Calculated properties

[r²SCAN] Σ67 (337)[1-10] symmetric tilt grain boundary in diamond-cubic Ge (remark: a lower structure may exist; may depend on the cell's size): shortest Ge-Ge distance = 2.40 Å